vapor-phase ligand metathesis of PtCl2(CO)2 with In(CH3)3 giving Pt(CH3)Cl(CO)2 and In(CH3)2Cl by ωB97X-D3(BJ) => Pt–Cl interatomic distance for the bond that reacts in the first reactant 2.28 Å, Pt–Cl Mayer bond order in the first reactant (reacting bond) 0.81, q(Pt) (Hirshfeld, reactant 1) 0.33 e, second reactant's reacting In–C bond length 2.15 Å, MBO of the reacting In–C bond in reactant 2 1.03, In Hirshfeld charge (reactant 2) 0.60 e